hybrid DFT (HSE06) predicts that Cd2SnO4 (Pbam) has a calculated bandgap of 2.06 eV.

hybrid DFT (HSE06) gives BaLaGaO4 (I4mm) a calculated bandgap of 4.43 eV.